With DFT (r2SCAN), we obtain for Si_P in Rb4CdP2 (R-3m, no. 166) (1-in-8 replacement) a ΔE_sub of 2.23 eV.

Calculations on AlPd11Sn4 (P4/mmm, no. 123) (middle pair) with SevenNet-l3i5 (machine-learned potential) yield a pair interaction energy E_int (negative values indicate attraction) of 0.535 eV.

With DFT (r2SCAN), we obtain for PbCuF4 (C2/m) (remark: doubtful: it includes the strain energy of another functional's geometry) a ΔHf of -2.15 eV atom⁻¹.

With DFT (r2SCAN), we obtain for the IrSiTe(001) surface (P2_1/c, no. 14) (d_slab = 14.5 Å) an average nearest-neighbor distance of 2.426 Å, a film thickness t from the outermost nuclear positions of 13.11 Å and a minimum atomic pair distance r_min of 2.272 Å.